Ag2HgGeS2Te2 in Fmm2, on the lattice of Ag2HgSnS2Te2 by r²SCAN → average DOS within approximately ±0.2 eV of the Fermi level 0.064 states/eV per atom
BGaP2 in P-4m2, +1.2% biaxial strain in the (110) plane by GW (G₀W₀@PBE) → calculated E_g 0.98 eV
cesium tellurium bromide in I4/mmm by HSE06 → density ρ 4.104 g/cc, mean nearest-neighbor separation 2.985 Å, a-axis lattice constant 7.932 Å, c lattice constant 11.23 Å, average of the 12 shortest interatomic distances from the Cs site 3.968 Å
MgB2GeN4 in I-42m, -1.2% uniaxial strain along [100] by evGW0@r²SCAN → calculated E_g 4.56 eV
Ba4AgAs in P2/m by vdW-DF2 → enthalpy of formation -0.51 eV/atom
ReS3SeW in P3m1 by rVV10 → average DOS within approximately ±0.2 eV of the Fermi level 0.479 states/eV per atom
NaO4PV in I-4 by OFR2 → average DOS within approximately ±0.2 eV of the Fermi level 0.719 states/eV per atom, near-E_F spin polarization 100 %, largest on-site spin moment 2.560 μB
CoMoRu4 in R3 by r²SCAN+rVV10 → average DOS within approximately ±0.2 eV of the Fermi level 1.160 states/eV per atom
LiAlC in F-43m by TM → enthalpy of formation -0.15 eV/atom
K2InGaH4 in Amm2 by r²SCAN → enthalpy of formation -0.26 eV/atom
Ca3InN in Pm-3m by LDA → bulk modulus B_0 57 GPa
MgO2Zn in R3m, +1.2% biaxial strain in the (10-10) plane by r²SCAN → c lattice constant 15.91 Å, density ρ 4.223 g/cc, mean nearest-neighbor separation 1.974 Å, shortest O–neighbor distance in the first coordination shell 1.966 Å, largest O–ligand distance in the first coordination shell 1.993 Å, out-of-plane strain ε_⊥ for the (10-10) orientation -1.237 %
GePtS2Se2 in Imm2 by r²SCAN → mean atomic volume 21.5 A^3/atom
Cu2Ta3TiV2 in Pmm2 by r²SCAN → average bond length from Ta to its 14 closest atoms 2.879 Å
Cr2Mn3Al in P4/mmm, +3% biaxial strain in the (001) plane, other dimensions held by HSE06 → calculated E_g 0.00 eV
NaNCO in Cmcm by r²SCAN → calculated E_g 5.09 eV
Cu6GaIn in P-6m2 by PBEsol → mean atomic volume 12.8 A^3/atom
calcium gallate in P2_1 by r²SCAN → calculated smallest direct gap 3.692 eV
BeCu2GeSe4 in I-42m by PBEsol → elastic-constant Debye temperature T_D 298.7 K
Cu4InLa in F-43m, +2% biaxial strain in the (001) plane, other dimensions held by HSE06 → calculated E_g 0.27 eV
CoNPdZn2 in P4/mmm by LDA → mean atomic volume 11.6 A^3/atom
MgTe2Zn in Pmc2_1, +1.2% biaxial strain in the (100) plane by r²SCAN → ε(0) 8.9
TiPtSi in F-43m by PET-MAD-S 1.6 (machine-learned potential) → mean atomic volume 16.8 A^3/atom
LiSbTe2 in R-3m by PET-OMAD-S+D3(BJ) (machine-learned potential) → enthalpy of formation -0.45 eV/atom